Simulation summary

crystal	symmetry	system	functional	remark	result
rearranged form of amorphous SiO2 with OH, after replacing 2.8 OH per nm² by F	-	reaction OH(surface) + HF(g) → F(surface) + H2O(g), 1.45 nm² cell	RPBE//r2SCAN+rVV10	not checked against measurements; one patch of a glass that a learned potential made	mean reaction energy between zero coverage and this coverage -0.41 eV; mean energy of reaction for raising the coverage from 1.4 per nm² to this value -0.41 eV
Mo substituting for Si at the coincidence interface of tetragonal MoSi2(110) with TiN(001)	-	Γ = 1/1.06 nm⁻² (antisite atoms), 6:12 surface-cell registry, azimuthal rotation 1.7°, TiN strained 2.7% and -3.8%	DFT (PBEsol)	the same calculation in r2SCAN missed its lab check; an idealized interface, with no sites tried inside the TiN	Rice–Wang change in the work of separation per antisite atom on the TiN fracture surface (negative if embrittling) 6.38 eV
free pair of neutral argon and bismuth atoms	-	lowest-energy electronic solution found	scalar-relativistic r2SCAN	-	HOMO energy at 0.7 Å -3.60 eV; HOMO energy at 0.8 Å -2.84 eV; HOMO energy at 0.9 Å -3.28 eV; HOMO energy at 1 Å -3.36 eV; HOMO energy at 1.1 Å -3.40 eV; HOMO energy at 1.2 Å -3.40 eV
Si	Fd-3m	30° Shockley partial dislocation with an Zn interstitial, Burgers vector 1/6⟨112⟩, line along ⟨110⟩, glide plane (111), core structure: glide set, with its core atoms paired along the line, one defect per 15.4 Å of line	r2SCAN meta-GGA	this method missed its lab check	dislocation binding energy for a Fermi level 0.14 eV above the valence band maximum, positive if attractive 1.04 eV; dislocation binding energy for a Fermi level 0.73 eV above the valence band maximum, positive if attractive 1.30 eV
polar Pca2₁ ZrO2 containing Ba on 3.12% of cation sites together with compensating O-site vacancies on 1.56% of O sites	-	film orientation (001), biaxial strain +3%, alloy model: one Zr31BaO63 SQS, domain state: single, tensor axes: 1 = long axis, 3 = P direction from the fluorite reference	r2SCAN+rVV10	-	clamped-ion piezoelectric stress constant e33 0.53 C/m²; e33, ionic part -3.08 C/m²; C33 (clamped-ion) 383 GPa
zinc-blende SiGe	F-43m	Co on Si's site, an ordered alloy, in its lowest form at each charge	HSE06 hybrid DFT	not checked against measurements	defect relaxation volume in charge state -2 at EF = E_VBM 2.4 Å³; relaxation volume ΔV_rel of the -2 charge state, Fermi energy at the conduction band edge 8.1 Å³; ∂E^f/∂ε_biax, (001) plane, tensile ε > 0, q = -2, EF = VBM -17 meV/%; slope of defect formation energy vs. tensile strain, uniaxial stress along [110], charge -2, Fermi level at the valence band edge -8 meV/%
amorphous Al2O3 with 7.2 OH per nm²	-	reaction O-H* + MoCl5 → O-MoCl4* + HCl at a full inhibitor layer of phenol (bound by phenol + OH* → C6H5O* + H2O; 3.6 per nm²), less one molecule per cell,, 1.11 nm² cell, gas at 10 Pa	transition-state theory on rev-vdW-DF2//r2SCAN+rVV10	not checked against measurements; one patch of a glass that a learned potential made; the slab has a lower form; with estimated vibrations	log10(r_net / s⁻¹) per site at 250 °C, competing reactions neglected 1.5; log10(r_net / s⁻¹) per site at 400 °C, competing reactions neglected 1.1; log10(r_net / s⁻¹) per site at 550 °C, competing reactions neglected 0.8
porous organosilicate glass (SiCOH) with two methyl groups to three Si (modelled as Si27C18O45H54)	-	reaction Si-O + NH3 → Si-NH2 + H-O of one molecule with one Si-O bond, at one 1.63 Å bond picked for a low product, with the attacked Si bonded to 3 O and 1 C, and the leaving O to 2 Si at an angle of 138° to the bond, with the molecule beside it, before it reacts	r2SCAN+rVV10	the glass is a bond-switching model	d(Si–O) between the attacked and leaving atoms 1.63 angstrom; separation between the Si under attack and the incoming molecule's N 3.80 angstrom; N(molecule)–H(transferred) distance 1.02 angstrom; r(leaving O···transferred H) 3.40 angstrom
reaction Ni(tmeda)Cl2* → Ni(CH3N(CH3)CH2CHN(CH3)CH3)Cl2* + H* on Ni-terminated δ-Ni2Si(100) (axes b < a < c)	-	tmeda: tetramethylethylenediamine	RPBE//rev-vdW-DF2	may be bound too weakly, as this method favours another spin	forward activation barrier from the adsorbed reactant 1.00 eV; TS energy vs. gas-phase reactant 0.12 eV
hydroxylated m-ZrO2(-111) with 4.5 bridging OH/nm²	-	reaction C4H9S* → C4H8 + S* + H* at a full inhibitor layer of butanethiol (bound by BuSH + OH* → C4H9S* + H2O; 3.0 per nm²), slab cell with a surface area of 1.33 nm²	r2SCAN+rVV10	this method missed its lab check on layers' densities and losses	activation energy 2.29 eV; reaction energy ΔE, products in the adsorbed state 1.72 eV; ΔE_rxn to the separated products 2.32 eV; reaction energy for desorption of the gaseous product 0.60 eV
Ti2Rh	I4/mmm	-	HSE06 hybrid DFT	not checked against measurements	ballistic-limit conductance per cross-sectional area, current crossing the (001) plane 0.367 ×10¹⁵ S/m²; ballistic-limit conductance per cross-sectional area, current crossing the (100) plane 0.569 ×10¹⁵ S/m²; ballistic-limit conductance per cross-sectional area, current crossing the (110) plane 0.493 ×10¹⁵ S/m²; ballistic-limit conductance per cross-sectional area, current crossing the (101) plane 0.549 ×10¹⁵ S/m²; ballistic-limit conductance per cross-sectional area, current crossing the (111) plane 0.495 ×10¹⁵ S/m²; orientation-averaged ballistic conductance per unit area 0.480 ×10¹⁵ S/m²
amorphous In-Ga-Zn oxide (In:Ga:Zn = 1:1:2)	-	O atom (neighbours In at 2.13 Å (which has 4 O), In at 2.28 Å (6 O), In at 2.31 Å (6 O), In at 2.35 Å (5 O); 2.76 Å from the defect) at an O vacancy (charge +1; the missing O was bonded to 2 In and 2 Zn; nearest metals Zn at 2.0 Å, In at 2.1 Å, In at 2.3 Å, Zn at 2.4 Å and In at 3.2 Å)	r2SCAN meta-GGA	not checked against measurements; a learned potential made the glass; this form is never the stable one in HSE06	Fermi contact coupling A_iso of ¹⁷O -57.6 MHz; smallest-magnitude principal value of the ¹⁷O hyperfine tensor -47.8 MHz; principal ¹⁷O HFCC (middle in magnitude) -48.5 MHz; largest-magnitude principal value of the ¹⁷O hyperfine tensor -76.4 MHz
indium gallium oxide (amorphous, 3 In per 1 Ga)	-	In atom (with a share of the trapped electrons; neighbours O at 2.11, 2.20, 2.24 and 2.31 Å; nearest metal In at 2.71 Å; 4.65 Å from the defect) at an O vacancy holding one H (charge -1; as H on metal; the missing O was bonded to 2 In and 2 Ga; nearest metals Ga at 2.0 Å, In at 2.2 Å, In at 2.4 Å, Ga at 2.5 Å and Ga at 3.3 Å)	LAK on r2SCAN geometries	such values missed their lab check, which had only other elements; a learned potential made the glass; it may ionize in a larger cell; metals trap two of the electrons, and in HSE06 such forms are almost never as stable as charge +1; includes a lasting rearrangement of the glass	¹¹⁵In quadrupolar coupling constant C_Q -328 MHz; EFG asymmetry parameter η 0.23
monoclinic P21/c Hf0.5Zr0.5O2 co-doped with Al (12.5%) and Nb (12.5%) on the cation sublattice	-	unstressed, disorder represented by a single Hf12Zr12Al4Nb4O64 quasirandom cell	HSE06 hybrid DFT	-	mean static relative permittivity at constant strain 19.5; smallest principal static relative permittivity, strain-clamped 16.2; middle eigenvalue of the static dielectric tensor at fixed strain 20.1; maximum principal static dielectric constant, strain-clamped 22.2
monoclinic HfO2	P21/c	carbon at an interstitial site (C(i)), charge +1, spin 1/2, about C1 symmetry, nucleus: Hf with 7 O at 2.07 to 2.22 Å and 1 C at 2.39 Å, 2.39 Å from the atom with the most spin	PBEsol on HSE06 geometries	the isotropic part lacks core polarization	Hf-177 isotropic HFCC -15.1 MHz; axial hyperfine constant b of hafnium-177 with A∥ = a + 2b 4.21 MHz
reaction of 2 Ru(CO)5(g) with 9 SiH2Cl2(g) to give Ru2Si3(s), 6 SiHCl3(g), 10 CO(g) and 6 H2(g)	-	-	r2SCAN+rVV10//rev-vdW-DF2	this method missed its lab check, putting depositions too far uphill	E_elec(products) − E_elec(reactants) 3.33 eV; Gibbs reaction energy at 200 °C, all gases at 1 bar each -3.72 eV; Gibbs reaction energy at 300 °C, all gases at 1 bar each -5.04 eV; Gibbs reaction energy at 400 °C, all gases at 1 bar each -6.35 eV
amorphous SiCN:H dielectric whose H atomic fraction is 21% (represented by Si46N32C26H28)	-	reaction Si-H + NH3 → Si-NH2 + H2 of one molecule with one Si-H bond, at one 1.49 Å bond picked as typical, with the attacked Si bonded to 1 H, 1 N and 2 C, and the leaving H to 1 Si, in the product	r2SCAN+rVV10	the glass is a bond-switching model; other bonds change too	separation between the Si under attack and the incoming molecule's N 1.81 angstrom
TiN(100) (clean surface)	-	reaction Mo(NMe2)4 → C8H23MoN4* + H* (by C-H scission, on the surface's metal atoms; Mo(NMe2)4 = tetrakis(dimethylamido)molybdenum) at a full inhibitor layer of acetylacetone (enol) (bound by Hacac → C5H7O2* + ½ H2; 3.4 per nm²), at a gas pressure of 10 Pa, in a 1.78 nm² simulation cell	transition-state theory on rev-vdW-DF2//r2SCAN+rVV10	not checked against measurements; from a constrained structure, not a true saddle; its electronic state is in doubt; the final products' energy is unknown; with estimated vibrations	log10(r_net / s⁻¹) per site at 150 °C, competing reactions neglected -44.0; log10(r_net / s⁻¹) per site at 250 °C, competing reactions neglected -36.9; log10(r_net / s⁻¹) per site at 350 °C, competing reactions neglected -32.0
pristine W(110)	-	reaction Mo(CO)6 → Mo(CO)5* + CO*, at a gas pressure of 10 Pa, in a 1.13 nm² simulation cell	transition-state theory on optB88-vdW//r2SCAN+rVV10	r2SCAN+rVV10 missed its lab check on sticking probabilities; from a constrained structure, not a true saddle; with estimated vibrations	lg(k_rev/s⁻¹), T = 250 °C 7.3; log10 γ (γ = reaction probability per collision) at 250 °C 0.0
gas-phase reaction Ti(N(CH3)2)4 + cyclo[CH2SiH2CH2SiH2] → Ti(CH2SiH2CH2SiH2N(CH3)2)(N(CH3)2)3	-	second reactant: a molecular model of a carbosilane ring of two Si; surface modeled: a low-k organosilicate	PW6B95-D3(BJ)//ωB97X-D3(BJ)	not checked against measurements; another of the model's groups binds in the highest saddle, which may lie too low	activation enthalpy ΔH‡ at 298 K for the singlet pathway from isolated reactants 45.5 kJ/mol
Si dangling bond (backed by three O) with added NH2 near the interface of SiO2 on the polar faces of 4H-SiC	-	4.6 Å into a-SiO2 from interface 1, SiO2/4H-SiC(0001) (Si face)	HSE06 hybrid DFT	one site in one model; the site was built around H, so may be tight; a lower structure may be missing; not checked against measurements	passivation reaction energy (negative if exothermic) exchanging atoms with N2 molecules and H2 molecules (Fermi level at mid-gap of 4H-SiC) -2.88 eV; passivation reaction energy (negative if exothermic) from NH3, releasing 1/2 H2 (Fermi level at mid-gap of 4H-SiC) -1.77 eV
asymmetric Σ3 (77-8)//(-1-14) tilt boundary about [1-10] in BCC Mo	-	-	r2SCAN meta-GGA	not checked against measurements	work of separation into two free surfaces 5.59 J/m^2
clean w-ZnO(10-10)	-	ligand transfer O* + SF4 → O-SF3* + F*, which hands F to a top Zn atom (originally bonded to 3 O), A = 1.34 nm² per surface cell	r2SCAN+rVV10	-	q_Bader(Zn, reacting atom) at the TS 1.29 e; q_Bader(O, reacting atom) at the TS -1.18 e; q_Bader(S, reacting atom) at the TS 2.43 e; q_Bader(F, reacting atom) at the TS -0.72 e
low-density a-InGaZnO4 model with ρ = 4.75 g·cm⁻³	-	O atom (bonded to 3 In and 1 Zn; to 2 In and 1 Zn without the defect; 3.09 Å from the defect) at interstitial H (charge -1; as H on metal; nearest metals In at 1.8 Å, Ga at 2.8 Å, In at 3.1 Å, In at 3.1 Å and Zn at 3.2 Å)	HSE06 on r2SCAN geometries	such values missed their lab check; a learned potential made the glass; usually not the lowest form at this charge	¹⁷O quadrupolar coupling constant C_Q 2.52 MHz
amorphous Ga2O3	-	Ga atom (bonded to 4 O at 1.80 to 1.90 Å), defect-free, quenched sample 1	r2SCAN meta-GGA	such values missed their lab check; a learned potential made the glass; the sign means little, as η is near 1	C_Q (e²qQ/h) of ⁷¹Ga 20.4 MHz; EFG asymmetry parameter η 0.96
CH2CCH2* → CH2CCH* + H* on Ir(111)	-	-	harmonic transition-state theory on optB88-vdW//rev-vdW-DF2	the same calculation in rev-vdW-DF2 missed its lab check on barriers	log10 of the forward rate constant in s⁻¹ at 200 °C 8.6; log10 of the forward rate constant in s⁻¹ at 300 °C 9.3; log10 of the forward rate constant in s⁻¹ at 400 °C 9.8; log10(k_rev/s⁻¹) at 300 °C, per site at unit coverages 7.5; log10 of the reaction probability per incident gas molecule at 300 °C 0.0
the reaction CH2CCHCCH2* → CH2CCHCCH* + H* on Al/Rh-terminated RhAl(110)	-	-	harmonic transition-state theory on rev-vdW-DF2	this method missed its lab check on barriers; the barrier may be far too high, as the path may not begin at the reactant's lowest pose	log10 of the forward rate constant in s⁻¹ at 200 °C 5.4; log10 of the forward rate constant in s⁻¹ at 300 °C 6.8; log10 of the forward rate constant in s⁻¹ at 400 °C 7.8; log10(k_rev/s⁻¹) at 300 °C, per site at unit coverages 7.1
4H-CSi	-	hafnium-for-carbon substitution (Hf(C)), 4H, neutral Hf_C(h), relaxed off-center, Hf_i–V_C-like	DFT (PBEsol)	from a small supercell, whose images affect the defect strongly; rough, as it relaxed to another structure than r2SCAN's; that move may be an artifact of one k-point; rough, as its distortion may be an artifact of one k-point	smallest eigenvalue of the on-site force-constant matrix of Hf 11.6 eV/Å²; on-site force constant of Hf along the intermediate principal axis 25.5 eV/Å²; Hf self-force constant along the stiffest principal axis 36.6 eV/Å²
Σ5 (430)/(100)[001] asymmetric tilt grain boundary in CsCl-type RuAl	-	-	PBEsol + Landauer transport	the same calculation in r2SCAN missed its lab check on pure metals' clean boundaries	specific resistance 1.80 fΩ m²; electron reflection coefficient R (mean), (430) side incidence 71.3 %; electron reflection coefficient R (mean), (100) side incidence 69.4 %; Landauer conductance per unit area 0.3899 ×10¹⁵ S/m²
surface step CH2C(CH)O* + O* → CH2C(C)O* + OH* on the (10-11) face of ruthenium	-	-	harmonic transition-state theory on r2SCAN+rVV10//rev-vdW-DF2	the same calculation in rev-vdW-DF2 missed its lab check on barriers	log10 of the forward rate constant in site⁻¹ s⁻¹ at 200 °C and unit coverages -1.2; log10 of the forward rate constant in site⁻¹ s⁻¹ at 300 °C and unit coverages 1.3; log10 of the forward rate constant in site⁻¹ s⁻¹ at 400 °C and unit coverages 3.1; log10(k_rev/s⁻¹) at 300 °C, per site at unit coverages 0.6
surface decomposition of MoO2Br2* to MoOBr2* + O* on the Si termination of Mo3Si(110)	-	-	RPBE//rev-vdW-DF2	it probably has a faster way to split	forward activation barrier from the adsorbed reactant 0.71 eV; TS energy vs. gas-phase reactant -0.62 eV
gas-phase electron-impact dissociative ionization InCl2(OH) + e⁻ → Cl⁺ + InCl(OH) + 2e⁻	-	-	CCSD(T)//ωB97X-D3(BJ)	not checked against measurements	thermodynamic energy threshold E_thr at 0 K 16.63 eV